Simulation summary

With N12, we obtain for InHgRbF6 (P312) a lowest Γ-point phonon frequency excluding acoustic modes (imaginary reported as negative) of 51.60 1/cm.
With PBEsol, we obtain for InNi6Sb (P-6m2) a density of states within about 0.2 eV of the Fermi energy of 0.691 states/eV per atom.
With HSE06, we obtain for AlBN2 (Pc) a theoretical Eg^dir of 4.471 eV.
Calculations on WGeSi (C2/c) with PET-OMat-S (machine-learned potential) yield a VRH shear modulus G of 73.04 GPa, an E_VRH of 193.6 GPa, a Poisson's ratio (Voigt–Reuss–Hill average) of 0.325, a longitudinal sound speed in the polycrystalline material of 5.105 km/s, a speed of sound (shear waves, polycrystal) of 2.598 km/s and a Debye temperature ΘD from the average sound velocity of 355.0 K.